Relaxed structures from a DFT study of one Re atom on free-standing monolayer 1H-WS2 with a vacancy of one W and three of its S neighbours (cut from the upper face)

They can include metastable forms and reference structures, such as a clean host or a free molecule. Learned potentials proposed many of the starting structures, and made any amorphous part.

A slab (ReS51W26, net moment 1 μB), relaxed in r2SCAN+rVV10:
78
Lattice="14.2655 8.2362 0 -14.2655 8.2362 0 0 0 17" pbc="T T F"
S -0.02 7.324 6.85
S -0.021 1.546 6.899
S -1.602 4.491 6.854
S 1.563 4.492 6.853
S -7.981 4.607 6.927
S -4.776 4.565 6.891
S 4.736 4.565 6.891
S 7.942 4.607 6.927
S -6.38 7.334 6.903
S -3.191 7.319 6.874
S 3.151 7.319 6.873
S 6.341 7.334 6.903
S -11.179 9.99 6.912
S 11.139 9.99 6.912
S -7.956 10.076 6.907
S -4.763 10.105 6.903
S -1.597 10.13 6.882
S 1.557 10.13 6.882
S 4.723 10.105 6.904
S 7.916 10.076 6.907
S -9.628 7.333 6.954
S 9.588 7.333 6.955
S -3.115 12.938 6.967
S 3.075 12.937 6.967
S -0.02 13.067 6.969
W -1.508 2.662 8.411
W 1.468 2.663 8.41
W -3.169 5.464 8.429
W -0.02 5.452 8.393
W 3.129 5.465 8.429
W -4.768 8.248 8.447
W 4.728 8.248 8.447
W -1.597 8.252 8.418
W 1.558 8.252 8.418
W -0.02 11.057 8.449
W -4.744 2.737 8.457
W 4.704 2.737 8.456
W -9.566 5.527 8.514
W -6.359 5.5 8.462
W 6.319 5.5 8.462
W 9.526 5.527 8.514
W -11.213 8.217 8.534
W 11.173 8.217 8.536
W -7.97 8.252 8.473
W 7.93 8.253 8.474
W -6.36 10.998 8.47
W -3.167 11.027 8.466
W 3.127 11.027 8.467
W 6.32 10.998 8.471
Re -0.022 16.355 8.533
W -1.571 13.874 8.579
W 1.531 13.872 8.58
S -3.097 1.844 10.021
S 3.056 1.844 10.019
S -1.544 4.5 9.968
S 1.504 4.5 9.968
S -7.94 4.59 10.039
S -4.749 4.576 10.008
S 4.709 4.576 10.007
S 7.9 4.59 10.038
S -6.354 7.337 10.017
S -3.164 7.312 9.985
S -0.02 7.3 9.96
S 3.124 7.312 9.985
S 6.314 7.337 10.017
S -7.965 10.083 10.025
S -4.758 10.079 10.016
S -1.584 10.08 9.995
S 1.544 10.08 9.995
S 4.719 10.079 10.017
S 7.925 10.083 10.026
S -12.771 7.439 10.149
S -9.564 7.371 10.067
S 9.524 7.37 10.067
S -3.155 12.842 10.078
S 3.115 12.841 10.078
S -0.021 12.852 10.097
S 12.728 7.438 10.15

A slab (ReS51W26, net moment 3 μB), relaxed in r2SCAN+rVV10:
78
Lattice="14.2655 8.2362 0 -14.2655 8.2362 0 0 0 17" pbc="T T F"
S 0.074 1.705 6.872
S -3.136 1.834 6.856
S 1.586 4.549 6.943
S -4.797 4.573 6.947
S -1.591 4.572 6.891
S 9.505 7.321 6.892
S 7.911 10.104 6.942
S -3.158 12.825 6.945
S -1.489 15.563 6.867
S -7.983 4.611 7.024
S 4.731 4.569 6.994
S 7.908 4.582 6.983
S -9.652 7.338 7.043
S -6.4 7.329 7.012
S -3.2 7.319 6.986
S -0.015 7.334 6.975
S 3.157 7.333 6.994
S 6.329 7.342 6.986
S -11.155 10.007 6.987
S -7.966 10.068 7.007
S -4.779 10.071 6.995
S -1.596 10.092 6.984
S 1.567 10.098 6.997
S 4.724 10.111 7.007
S 0.029 12.889 6.97
S 3.092 12.922 7.035
W -1.487 2.65 8.371
W 11.205 8.27 8.365
W 1.516 2.715 8.483
W -3.176 5.437 8.508
W -0.027 5.454 8.498
W 3.141 5.483 8.545
W 6.328 5.505 8.542
W 9.532 5.53 8.504
W -1.604 8.241 8.535
W 1.563 8.248 8.55
W 7.968 8.268 8.506
Re 14.097 8.303 8.507
W -3.18 11.009 8.54
W -0.018 11.026 8.55
W 9.538 10.962 8.46
W -1.568 13.793 8.471
W 4.708 2.741 8.562
W -6.361 5.489 8.564
W -11.276 8.223 8.599
W -4.783 8.235 8.556
W -7.994 8.25 8.577
W 4.743 8.26 8.554
W -6.362 10.995 8.557
W 3.127 11.031 8.569
W 6.334 11.001 8.56
W 4.686 13.765 8.599
W 1.512 13.879 8.591
S -1.577 4.417 10.01
S 9.655 7.407 10.005
S 3.044 1.836 10.102
S -4.721 4.503 10.068
S 1.511 4.521 10.067
S -7.951 4.589 10.131
S 4.733 4.585 10.109
S 7.943 4.619 10.091
S -6.374 7.325 10.122
S -3.179 7.278 10.085
S -0.029 7.286 10.083
S 3.149 7.324 10.107
S -9.627 7.376 10.144
S 6.373 7.354 10.087
S 12.599 9.184 10.121
S -7.962 10.085 10.125
S -4.765 10.083 10.111
S -1.602 10.082 10.099
S 1.55 10.088 10.114
S 4.736 10.093 10.117
S 8.001 10.069 10.069
S -3.14 12.902 10.062
S -0.054 12.91 10.102
S 3.066 12.877 10.139
S 1.312 15.704 10.136

A slab (ReS51W26, net moment 3 μB), relaxed in r2SCAN+rVV10:
78
Lattice="14.2655 8.2362 0 -14.2655 8.2362 0 0 0 17" pbc="T T F"
S 0.055 1.718 6.851
S -3.147 1.817 6.902
S -1.589 4.537 6.922
S 1.599 4.529 6.933
S 9.542 7.343 6.922
S -3.122 12.823 6.933
S -1.461 15.565 6.85
S -7.955 4.593 7.039
S -4.766 4.557 7.005
S 4.748 4.557 6.974
S -9.618 7.313 7.032
S -6.373 7.31 7.014
S -3.18 7.307 6.983
S 0.003 7.325 6.961
S 3.175 7.325 6.982
S 6.347 7.336 6.983
S -11.143 9.985 6.98
S -7.95 10.05 6.992
S -4.756 10.06 6.982
S -1.573 10.082 6.974
S 1.587 10.096 6.992
S 4.748 10.101 7.014
S 7.936 10.085 7.005
S -6.342 12.807 6.961
S 0.046 12.893 6.98
S 3.123 12.909 7.032
W -1.488 2.65 8.42
W 11.226 8.2 8.42
Re -0.113 0.064 8.467
W 1.508 2.676 8.465
W 4.72 2.729 8.543
W 0.001 5.449 8.486
W -3.155 5.455 8.533
W 3.16 5.468 8.526
W 6.343 5.489 8.529
W 9.547 5.511 8.486
W -1.583 8.235 8.529
W 1.581 8.239 8.537
W 7.964 8.24 8.533
W -6.345 10.983 8.537
W -3.155 11.002 8.526
W -0.003 11.02 8.543
W -1.564 13.828 8.465
W -4.702 2.715 8.55
W -9.556 5.517 8.607
W -6.342 5.483 8.582
W -11.228 8.201 8.589
W -7.97 8.238 8.571
W -4.76 8.231 8.553
W 4.757 8.243 8.553
W 3.146 11.02 8.57
W 6.346 10.987 8.581
W 1.55 13.859 8.589
S -2.961 1.709 10.031
S -1.526 4.454 10.033
S 1.535 4.492 10.045
S 9.645 7.33 10.033
S -3.122 12.897 10.045
S 3.06 1.82 10.088
S -4.716 4.544 10.117
S -7.934 4.581 10.15
S 4.746 4.568 10.093
S 7.959 4.598 10.073
S -6.353 7.33 10.126
S -3.154 7.298 10.096
S -0.003 7.281 10.072
S 3.159 7.304 10.097
S 6.368 7.319 10.096
S -9.596 7.367 10.146
S -12.938 7.47 10.101
S 7.973 10.048 10.117
S -7.946 10.079 10.108
S -4.746 10.084 10.097
S -1.583 10.078 10.093
S 1.563 10.078 10.108
S 4.741 10.073 10.126
S -0.046 12.912 10.088
S 3.087 12.863 10.146

A slab (ReS51W26, net moment 3 μB), relaxed in r2SCAN+rVV10:
78
Lattice="14.2655 8.2362 0 -14.2655 8.2362 0 0 0 17" pbc="T T F"
S -1.583 4.677 6.838
S 9.423 7.269 6.838
S -3.181 1.836 6.892
S 1.617 4.552 6.946
S -3.133 12.796 6.946
S 0.039 1.708 7.006
S -4.773 4.544 7.008
S 4.754 4.557 6.991
S -9.527 7.305 7.018
S -6.339 7.296 7.026
S -3.181 7.339 6.988
S 3.18 7.323 6.998
S 6.319 7.321 6.988
S 0.021 7.356 6.972
S -11.105 10.025 6.965
S -7.93 10.043 7.01
S -4.752 10.057 6.998
S -1.57 10.077 6.991
S 1.603 10.082 7.01
S 4.777 10.077 7.026
S 7.944 10.097 7.008
S -6.36 12.776 6.972
S 0.031 12.84 6.965
S 3.175 12.834 7.018
S -1.46 15.584 7.006
S -7.934 4.581 7.061
W -1.519 2.873 8.373
W 11.018 8.114 8.373
W -4.678 2.7 8.533
W 1.57 2.733 8.48
W -3.153 5.48 8.52
W 0.007 5.485 8.49
W 3.165 5.478 8.549
W 6.34 5.482 8.543
W -1.577 8.24 8.543
W 7.943 8.227 8.52
W -3.162 10.993 8.549
W -4.746 13.724 8.49
W -1.583 13.746 8.48
W 4.739 2.736 8.559
W -9.54 5.508 8.61
W -6.322 5.475 8.602
W -7.922 8.219 8.58
W -4.751 8.235 8.572
W 1.596 8.242 8.557
W 4.758 8.233 8.572
W -11.061 8.286 8.571
W -6.34 10.968 8.557
W 0 11 8.559
W 3.187 10.987 8.581
W 6.362 10.974 8.602
W 1.559 13.672 8.572
Re -0.771 0.445 8.813
S -13.095 7.56 9.325
S -2.641 1.525 10.038
S -1.542 4.545 10.048
S 9.559 7.298 10.048
S 3.082 1.846 10.127
S -4.684 4.516 10.116
S 1.537 4.525 10.077
S 4.755 4.57 10.114
S -3.151 7.301 10.106
S 0.006 7.299 10.089
S 3.165 7.302 10.124
S 6.367 7.314 10.107
S 8.012 10.034 10.117
S -7.934 10.067 10.125
S -4.741 10.08 10.124
S -1.581 10.069 10.114
S 1.58 10.073 10.125
S -6.318 12.817 10.089
S -3.151 12.879 10.077
S -0.058 12.88 10.127
S -7.925 4.575 10.162
S -6.324 7.317 10.152
S -9.549 7.366 10.162
S 4.766 10.054 10.152
S 3.111 12.823 10.162
